Computed values

chlorinated monoclinic HfO2(-111), with 2.3 terminal Cl and 6.9 bridging Cl per nm², recoil ejection of Cl from the surface, kick along the outward normal to the Cl atom, which has 1 Cl-Hf bond to the surface and is outermost, 1.31 nm² cell at 0 K, one trajectory after a recoil of 5.187 eV by r²SCAN molecular dynamics (remark: the fragment may still share charge with the slab where its flight was stopped) => elevation of Cl relative to its starting height at an elapsed time of 9.99 fs 0.52 Å, elevation of Cl relative to its starting height at an elapsed time of 21.66 fs 1.05 Å, elevation of Cl relative to its starting height at an elapsed time of 35.19 fs 1.58 Å, elevation of Cl relative to its starting height at an elapsed time of 48.19 fs 2.02 Å, elevation of Cl relative to its starting height at an elapsed time of 65.8 fs 2.55 Å
H-terminated Si(100)-(2×1) (one H per dimer atom) after addition of 1.7 HCl per nm², recoil ejection of Cl from the surface, one trajectory with 4.899 eV imparted along the outward normal to the topmost atom, Cl, held to the surface by 1 Cl-Si bond, 1.18 nm² surface cell at 0 K by r²SCAN molecular dynamics => elevation of Cl relative to its starting height at an elapsed time of 10.28 fs 0.51 Å, elevation of Cl relative to its starting height at an elapsed time of 22.79 fs 1.04 Å, elevation of Cl relative to its starting height at an elapsed time of 38.19 fs 1.56 Å, elevation of Cl relative to its starting height at an elapsed time of 55.79 fs 2.01 Å, elevation of Cl relative to its starting height at an elapsed time of 79.99 fs 2.51 Å, elevation of Cl relative to its starting height at an elapsed time of 108.59 fs 3.02 Å